Calculated properties

Q: What does r²SCAN give for Pt₄SeS₃ (Pm3̄m, cubic) (remark: doubtful: the cell and its end members may not have kept one structure)?
A: The energy of mixing from PtS and PtSe in the Fm-3m structure is 25.86 meV/atom.

Q: What does r2SCAN0 give for a neutral Cu interstitial defect in lutetium fluoride (Pm3̄m, cubic) (32-site supercell) (remark: doubtful)?
A: The calculated widest gap near the Fermi level is 2.584 eV.

Task: estimate the GGA-PBEsol result for the (110) facet of PtCoLa₂Ge₄ (Amm2, orthorhombic) (film thickness 4.6 Å).
Answer: mean distance to the nearest neighbour 2.472 Å, distance between the film's outermost nuclei 3.156 Å and shortest distance between two atoms 2.257 Å

Q: What does TASK give for RhBaSbO₆ (P312, trigonal)?
A: The calculated widest gap near the Fermi level is 1.583 eV and the calculated gap between filled and empty levels is 0.149 eV.

Task: estimate the r2SCAN+SOC result for a neutral H interstitial defect in TaZr₅Si₄ (P4/m, tetragonal) (30-site supercell).
Answer: density of states within about 0.4 eV of the Fermi level 0.519 states/eV per atom

Task: estimate the HSE result for a neutral F vacancy (site 4 of 6) in Ag₃SbF₁₂ (P1̄, triclinic) (32-site supercell).
Answer: calculated widest gap near the Fermi level 0.698 eV, calculated gap between filled and empty levels 0.499 eV and largest spin moment on one atom 0.597 μB

Task: estimate the r²SCAN result for TiIrGe (P-6m2).
Answer: lattice constant a 4.256 Å and lattice constant c 2.863 Å

Task: estimate the r²SCAN result for a substitutional In impurity at the Mg site in ilmenite-type magnesium metagermanate (R3̄, rhombohedral) (substitution level 1/8).
Answer: substitution energy 5.52 eV

Task: estimate the MACE-MPA-0 (machine-learned potential) result for ZnSrC₂O₆ (R3̄, rhombohedral).
Answer: elastic constant C44 26.13 GPa and Poisson's ratio (Hill average) 0.345

Q: What does HSE give for the (001) surface of NiBi2O6 (P42/mnm) (4.9 Å film) (remark: doubtful)?
A: The electron affinity is 5.16 eV.

Q: What does r²SCAN give for the (101̄0) facet of GaZnIr (P6̄2m, hexagonal) (film thickness 20.5 Å)?
A: The density of states within about 0.2 eV of the Fermi level is 0.376 states/eV per atom.

Task: estimate the HSE result for the (010) surface of Na2TlAs (P21/m) (4.5 Å film).
Answer: ionization energy 2.87 eV

Q: What does HISS give for the (100) facet of CuAsSe₂ (Pna2₁, orthorhombic) (film thickness 7.6 Å)?
A: The calculated smallest direct gap is 1.324 eV.

Q: What does r2SCAN+rVV10 give for a substitutional Sr impurity at the Rb site in NbRbOBr₄ (C2, monoclinic) (substitution level 1/4)?
A: The substitution energy is -1.71 eV.

Task: estimate the GGA-PBEsol result for a neutral Au vacancy (next to 8 Au, 4 Hf and 2 Zr) in HfZrAu2 (P4mm) (32-atom cell, from the pure elements).
Answer: formation energy 2.18 eV

Q: What does r2SCAN+SOC give for the (001) facet of SbP₅ (P2₁/m, monoclinic) (film thickness 16.3 Å)?
A: The density of states within about 0.2 eV of the Fermi level is 0.055 states/eV per atom.

Task: estimate the GGA-PBEsol result for Ga₂CuInO₄ (P1̄, triclinic) (remark: doubtful: it relaxed to a cell whose proportions differ from the given one's by over 8%).
Answer: density of states within about 0.4 eV of the Fermi level 0.117 states/eV per atom

Task: estimate the HSE result for a neutral Cl vacancy (site 1 of 2) in AgScNa₂Cl₆ (R3, rhombohedral) (30-site supercell).
Answer: net spin moment of the cell 1 μB

Q: What does HSE give for the (101̄0) facet of Zr₃C₂N (P3̄m1, trigonal) (film thickness 8.5 Å) (remark: doubtful: it includes the strain energy of another functional's geometry)?
A: The surface energy is 3.93 J/m2.

Task: estimate the r²SCAN result for neutral Ba on the Sr site in CaSr₂Ba₃ (Cmmm, orthorhombic) (24-atom simulation cell, with respect to the elemental phases).
Answer: formation energy -0.02 eV

Q: What does HSE06+D3(BJ) give for a 2D sheet of ReWS₄ (P1̄, triclinic) (2-layer)?
A: The electron affinity is 5.63 eV.

Task: estimate the r²SCAN result for neutral Nb on the Ba site (site 1 of 2) in NbBiBa₂O₆ (R3, rhombohedral) (30-site supercell) (remark: doubtful).
Answer: net spin moment of the cell 0.500 μB and largest spin moment on one atom 0.138 μB

Q: What does r2SCAN+rVV10 give for the (101̄0) facet of hexagonal palladium monotelluride (film thickness 10.8 Å)?
A: The density of states within about 0.2 eV of the Fermi level is 0.457 states/eV per atom.

Task: estimate the r²SCAN result for a neutral C interstitial in TiCu6Al6 (C2/m) (26-atom cell, from the pure elements).
Answer: formation energy 1.87 eV

Task: estimate the LDA result for the (111) facet of In₂Mg₆N (Fm3̄m, cubic) (film thickness 5.1 Å) (remark: doubtful: it includes the strain energy of another functional's geometry).
Answer: surface energy 0.67 J/m2

Task: estimate the PBEsol+DMFT result for the (110) facet of NiIrTiSc (F4̄3m, cubic) (film thickness 4.4 Å).
Answer: largest lasting moment of a d shell in the paramagnet 0.209 μB, largest instantaneous moment of a d shell 1.609 μB and mass enhancement of the quasiparticles 1.161

Q: What does HSE give for Y6CoNiTe2 (Pm)?
A: The volume is 26.0 Å³/atom.

Q: What does optB88-vdW give for the (101) facet of AlAu₂La₂ (P4/mbm, tetragonal) (film thickness 10.8 Å)?
A: The calculated band gap is 0.00 eV.

Task: estimate the r2SCAN+rVV10 result for the (010) surface of Cr2B (Fddd) (5.5 Å film).
Answer: work function 4.13 eV
As measured, Cr2B (Fddd) has a work function of 2.46 eV (extrapolated to 0 K from linear high-temperature dependence).

Task: estimate the GGA-PBEsol result for AuRbSeS₂ (C2/c, monoclinic) (remark: doubtful).
Answer: hole mass (harmonic mean over directions) 0.705 m_e

Q: What does r²SCAN give for the (001) facet of Ni₆Pt₂Fe (C2/m, monoclinic) (film thickness 21.6 Å)?
A: The net magnetic moment is 0.92 μB/atom.

Q: What does GGA-PBEsol give for the (110) facet of Cu₅Rh (P4/mmm, tetragonal) (film thickness 3.7 Å)?
A: The density of states within about 0.2 eV of the Fermi level is 0.969 states/eV per atom.